Calculated properties

According to PET-OMat-S (machine-learned potential), the strontium thallium antimonide SrTl₂Sb₂ [R3̄m, rhombohedral] has a bulk modulus K of 28 GPa.